First-principles data

When the (100) surface of CsNa3O2 in C2/m (20.1 Å film) is calculated with DFT (PBEsol), the mean NN distance is 2.367 angstrom, the film thickness t from the outermost nuclear positions is 18.03 angstrom and the shortest nearest-neighbor distance is 2.254 angstrom. When the (100) surface of C11b Cr2Al in I4/mmm (8.9 Å film) is calculated with DFT (PBE) (remark: doubtful), the mean NN distance is 2.355 angstrom, the film thickness t from the outermost nuclear positions is 7.799 angstrom and the shortest nearest-neighbor distance is 2.186 angstrom. We ran DFT (PBEsol) on N2TiZr(1 1 0) surface in P4/mmm (11.0 Å thin film) and found that its mean NN distance is 2.146 angstrom, its film thickness t from the outermost nuclear positions is 8.961 angstrom and its shortest nearest-neighbor distance is 2.033 angstrom. We ran DFT (PBE) on C6Ge2SiSn3(0 1 0) surface in Cm (10.2 Å thin film) and found that its mean NN distance is 1.975 angstrom, its film thickness t from the outermost nuclear positions is 9.042 angstrom and its shortest nearest-neighbor distance is 1.859 angstrom. We ran DFT (PBEsol) on IrRuSi4(11-20) surface in R-3m (3.8 Å thin film) and found that its mean NN distance is 2.348 angstrom, its film thickness t from the outermost nuclear positions is 2.413 angstrom and its shortest nearest-neighbor distance is 2.312 angstrom. When the (11-20) surface of Pb2SSe in R-3m (4.3 Å film) is calculated with DFT (PBEsol), the mean NN distance is 2.723 angstrom, the film thickness t from the outermost nuclear positions is 2.006 angstrom and the shortest nearest-neighbor distance is 2.692 angstrom. When the (110) surface of V2MnFe in P4/mmm (6.0 Å film) is calculated with DFT (PBEsol), the mean NN distance is 2.395 angstrom, the film thickness t from the outermost nuclear positions is 4.094 angstrom and the shortest nearest-neighbor distance is 2.332 angstrom. When a (110)-oriented slab of GaPt (roughly 10 Å in thickness, outermost Ga sites occupied by Mg) is calculated with DFT (PBEsol), the mean NN distance is 2.519 angstrom, the thickness between the outermost atoms is 9.962 angstrom and the distance from a substituent to the closest unsubstituted atom of the slab is 2.638 angstrom. We ran DFT (PBEsol) on cubic niobium carbide(0 0 1) surface (13.3 Å thin film) and found that its mean NN distance is 2.168 angstrom, its film thickness t from the outermost nuclear positions is 11.21 angstrom and its shortest nearest-neighbor distance is 2.063 angstrom. We ran DFT (PBE) on a (110)-oriented slab of ReRh (film thickness ~10 Å, {100}-oriented with respect to the parent cubic axes, Co in place of the outermost Rh) and found that its mean NN distance is 2.558 angstrom, its thickness between the outermost atoms is 7.393 angstrom and its distance from a substituent to the closest unsubstituted atom of the slab is 2.505 angstrom. When GaInO3(10-11) surface in R-3 (8.6 Å thin film) is calculated with DFT (PBEsol), the mean NN distance is 1.922 angstrom, the film thickness t from the outermost nuclear positions is 8.402 angstrom and the shortest nearest-neighbor distance is 1.834 angstrom. We ran DFT (PBEsol) on a (100)-oriented slab of NbO4W (film thickness ca. 10 Å, Miller indices {110} in the underlying tetragonal lattice, Se substitution at the outermost O positions) and found that its mean NN distance is 2.055 angstrom, its thickness between the outermost atoms is 11.61 angstrom and its distance from a substituent to the closest unsubstituted atom of the slab is 2.610 angstrom. We ran DFT (PBE) on pyrite-type germanium dioxide(0 0 1) surface (7.1 Å thin film) and found that its mean NN distance is 1.830 angstrom, its film thickness t from the outermost nuclear positions is 6.519 angstrom and its shortest nearest-neighbor distance is 1.775 angstrom. When AsAu2La2Sn(11-20) surface in P-6m2 (4.7 Å thin film) is calculated with DFT (PBE), the mean NN distance is 2.888 angstrom, the film thickness t from the outermost nuclear positions is 3.132 angstrom and the shortest nearest-neighbor distance is 2.776 angstrom. When lithium nickel oxide(0 0 1) surface in I41/amd (8.3 Å thin film) is calculated with DFT (PBE), the mean NN distance is 1.934 angstrom, the film thickness t from the outermost nuclear positions is 6.803 angstrom and the shortest nearest-neighbor distance is 1.889 angstrom. We ran DFT (r2SCAN) on B4ThW(0 1 0) surface in Cmmm (14.4 Å thin film) and found that its mean NN distance is 2.049 angstrom, its film thickness t from the outermost nuclear positions is 13.51 angstrom and its shortest nearest-neighbor distance is 1.737 angstrom. We ran DFT (PBEsol) on hexagonal lanthanum oxysulfide(11-20) surface in P-3m1 (6.0 Å thin film) and found that its mean NN distance is 2.421 angstrom, its film thickness t from the outermost nuclear positions is 4.127 angstrom and its shortest nearest-neighbor distance is 2.258 angstrom. When Ru2Si2Y(1 0 0) surface in I4/mmm (4.1 Å thin film) is calculated with DFT (PBEsol), the mean NN distance is 2.452 angstrom, the film thickness t from the outermost nuclear positions is 2.243 angstrom and the shortest nearest-neighbor distance is 2.336 angstrom. We ran DFT (PBEsol) on φ-AgIn2(1 0 1) surface in I4/mcm (6.5 Å thin film) and found that its mean NN distance is 2.823 angstrom, its film thickness t from the outermost nuclear positions is 5.035 angstrom and its shortest nearest-neighbor distance is 2.775 angstrom. When CoNi2PtSi4(1 0 0) surface in P21/m (7.7 Å thin film) is calculated with DFT (PBEsol), the mean NN distance is 2.283 angstrom, the film thickness t from the outermost nuclear positions is 6.643 angstrom and the shortest nearest-neighbor distance is 2.233 angstrom. When gallium selenide(11-20) surface in P63/mmc (5.7 Å thin film) is calculated with DFT (PBE), the mean NN distance is 2.712 angstrom, the film thickness t from the outermost nuclear positions is 3.670 angstrom and the shortest nearest-neighbor distance is 2.701 angstrom. We ran r2SCAN+D3(BJ) on a sheet of CdCl2 in R-3m (1 layer) and found that its mean NN distance is 2.645 angstrom, its thickness between the outermost atoms is 2.906 angstrom and its a-axis length is 3.828 angstrom. We ran DFT (PBE) on the (110) surface of TiPtSi in F-43m (8.3 Å film) and found that its mean NN distance is 2.478 angstrom, its film thickness t from the outermost nuclear positions is 6.296 angstrom and its shortest nearest-neighbor distance is 2.416 angstrom. When the (11-20) surface of CuPt-ordered InGaSb2 in R3m (8.9 Å film) is calculated with DFT (PBEsol), the mean NN distance is 2.689 angstrom, the film thickness t from the outermost nuclear positions is 7.658 angstrom and the shortest nearest-neighbor distance is 2.638 angstrom. When AlGa4P5(1 0 0) surface in I-4m2 (7.7 Å thin film) is calculated with DFT (PBEsol), the mean NN distance is 2.331 angstrom, the film thickness t from the outermost nuclear positions is 6.272 angstrom and the shortest nearest-neighbor distance is 2.316 angstrom. We ran DFT (PBEsol) on alpha-quartz silica(0001) surface in P3221 (9.1 Å thin film) and found that its mean NN distance is 1.603 angstrom, its film thickness t from the outermost nuclear positions is 8.179 angstrom and its shortest nearest-neighbor distance is 1.529 angstrom. When AgCo2Cu(1 1 0) surface in P4mm (3.8 Å thin film) is calculated with DFT (PBE), the mean NN distance is 2.429 angstrom, the film thickness t from the outermost nuclear positions is 2.149 angstrom and the shortest nearest-neighbor distance is 2.245 angstrom. When tantalum pentoxide(0 1 0) surface in Cmmm (19.5 Å thin film) is calculated with DFT (PBEsol), the mean NN distance is 1.932 angstrom, the film thickness t from the outermost nuclear positions is 17.52 angstrom and the shortest nearest-neighbor distance is 1.881 angstrom. When a sheet of SnGeSe2 in Pmc21 (2 layers) is calculated with rev-vdW-DF2, the mean NN distance is 2.631 angstrom, the thickness between the outermost atoms is 8.449 angstrom and the average interlayer distance d is 5.638 angstrom. We ran DFT (PBEsol) on NiSiTa(1 1 0) surface in F-43m (7.9 Å thin film) and found that its mean NN distance is 2.371 angstrom, its film thickness t from the outermost nuclear positions is 6.190 angstrom and its shortest nearest-neighbor distance is 2.300 angstrom. We ran DFT (r2SCAN) on the (010) surface of ZnAsS in Pnma (5.5 Å film) and found that its mean NN distance is 2.334 angstrom, its film thickness t from the outermost nuclear positions is 4.106 angstrom and its shortest nearest-neighbor distance is 2.282 angstrom. When HfN2Ti(1 1 0) surface in P4/mmm (4.4 Å thin film) is calculated with DFT (PBEsol), the mean NN distance is 2.102 angstrom, the film thickness t from the outermost nuclear positions is 2.313 angstrom and the shortest nearest-neighbor distance is 2.086 angstrom.